We ran PBE0-D3(BJ)/SMD//B3LYP-D4 on the aqueous cleavage of the Zr-O bond of Zr(OH)3-OZr(OH)3 (a cluster model of ZrO2) by water (helped by NH3) (3 further explicit waters, etchant at 1 mol/L, hydrolysis) (remark: this method missed its lab check; the change with temperature is unreliable; rough, as its top isn't a saddle; the metal has fewer neighbors than in many solids, so may react far more easily than its film; the metal may hold too few waters; ωB97M-V's barriers on metals are below measured ones; forms with a further bridge, which can be much lower, were left out) and found that its log10 of the per-bond transition state theory rate in s⁻¹ at 80 °C in 1 M etchant is 7.2.

We ran PBE0-D3(BJ)/SMD//B3LYP-D4 on the aqueous cleavage of the Si-N bond of Si(NH2)2-NH in the ring Si(NH2)2NH(SiH2NH) (a cluster model of silicon nitride) by OH⁻ (3 further explicit waters, etchant at 1 mol/L, associative path) (remark: this method missed its lab check; the change with temperature is unreliable; ωB97M-V's Si-N barriers are far below those from measured etch rates) and found that its log10 of the per-bond transition state theory rate in s⁻¹ at 80 °C in 1 M etchant is 2.8.

We ran LC-ωPBE-D3(BJ)/SMD//B3LYP-D4 on the aqueous cleavage of the Ge-O bond of Ge(OH)3-OGeH3 (a cluster model of GeO2) by water (3 further explicit waters, in pure water, associative path) (remark: this method missed its lab check; the change with temperature is unreliable) and found that its log10 of the per-bond transition state theory rate in s⁻¹ at 80 °C in pure H2O is 1.2 and its log10 of the per-bond transition state theory rate in s⁻¹ at 160 °C in pure H2O is 1.5.

When Ge–H bond oxidation in Ge(OH)₃-H by aqueous HO₂⁻ (3 further explicit waters, etchant at 1 mol/L, multistep oxidation) is calculated with PBE0-D3(BJ)/SMD//B3LYP-D4 (remark: this method missed its lab check; the change with temperature is unreliable; ωB97M-V's barriers for Ge and SiGe are far above those from measured etch rates), the log10 of the per-bond transition state theory rate in s⁻¹ at 80 °C in 1 M etchant is -0.3.

We ran DLPNO-CCSD(T)/CBS//B3LYP-D4 plus ωB97M-V/SMD solvation on the nucleophilic cleavage by F⁻ of the Si–N bond in the Si(NH₂)F₂-NH₂ cluster model of Si3N4 in aqueous media (3 further explicit waters, etchant at 1 mol/L, associative path) (remark: this method missed its lab check; the change with temperature is unreliable; ωB97M-V's Si-N barriers are far below those from measured etch rates) and found that its log10 of the per-bond transition state theory rate in s⁻¹ at 80 °C in 1 M etchant is 1.9.

When the aqueous cleavage of the Si-O bond of SiH2(SiH3)-OH (a cluster model of silicon) by HF (3 further explicit waters, etchant at 1 mol/L, associative path) is calculated with DLPNO-CCSD(T)/CBS//B3LYP-D4 plus ωB97M-V/SMD solvation (remark: this method missed its lab check; the change with temperature is unreliable), the log10 of the per-bond transition state theory rate in s⁻¹ at 80 °C in 1 M etchant is 0.9.

When the aqueous oxidation of the Si-H bond of Si(SiH3)2F-H (a cluster model of silicon) by H2O2 with HF (3 further explicit waters, etchant at 1 mol/L, its parts already together, one-step oxidation) is calculated with r²SCAN-D4/SMD//B3LYP-D4 (remark: this method missed its lab check; the change with temperature is unreliable), the log10 of the per-bond transition state theory rate in s⁻¹ at 80 °C with 1 M preformed etchant complex is 2.3.

When the breaking of the germanium–germanium bond in GeH(SiH₃)₂-GeH₃ (a molecular model of SiGe) by the F⁻ ion in water (3 further explicit waters, etchant at 1 mol/L, direct path with no adduct) is calculated with PBE0-D3(BJ)/SMD//B3LYP-D4 (remark: this method missed its lab check; the change with temperature is unreliable; ωB97M-V's barriers for Ge and SiGe are far above those from measured etch rates), the log10 of the per-bond transition state theory rate in s⁻¹ at 80 °C in 1 M etchant is -13.7.

When the aqueous cleavage of the Si-O bond of Si(CH=CH2)(OH)2-OSiH3 (a cluster model of a low-k film or a silane's monolayer) by water (helped by H3PO4) (3 further explicit waters, etchant at 1 mol/L, associative path) is calculated with PBE0-D3(BJ)/SMD//B3LYP-D4 (remark: this method missed its lab check; the change with temperature is unreliable), the log10 of the per-bond transition state theory rate in s⁻¹ at 80 °C in 1 M etchant is -1.1 and the log10 of the per-bond transition state theory rate in s⁻¹ at 160 °C in 1 M etchant is -0.8.

We ran ωB97M-V/C-PCM//B3LYP-D4 on the aqueous cleavage of the In-O bond of In(OH)F(H2O)-OIn(OH)2(H2O) (a cluster model of In2O3) by water (3 further explicit waters, in pure water, hydrolysis) (remark: this method missed its lab check; the change with temperature is unreliable; the metal has fewer neighbors than in many solids, so may react far more easily than its film; the metal may hold too few waters; ωB97M-V's barriers on metals are below measured ones; forms with a further bridge, which can be much lower, were left out) and found that its log10 of the per-bond transition state theory rate in s⁻¹ at 80 °C in pure H2O is 4.5 and its log10 of the per-bond transition state theory rate in s⁻¹ at 160 °C in pure H2O is 5.9.

When the aqueous cleavage of the Si-O bond of Si(OSiH3)(OH)F-OSiH3 (a cluster model of SiO2) by HF (3 further explicit waters, etchant at 1 mol/L, associative path) is calculated with PBE0-D3(BJ)/SMD//B3LYP-D4 (remark: this method missed its lab check; the change with temperature is unreliable), the log10 of the per-bond transition state theory rate in s⁻¹ at 80 °C in 1 M etchant is 4.1.

We ran PBE0-D3(BJ)/SMD//B3LYP-D4 on the aqueous cleavage of the Si-O bond of Si(OH)3-OSiH3 (a cluster model of SiO2) by HF (1 further explicit water, etchant at 1 mol/L, associative path) (remark: this method missed its lab check; the change with temperature is unreliable) and found that its log10 of the per-bond transition state theory rate in s⁻¹ at 80 °C in 1 M etchant is 0.2.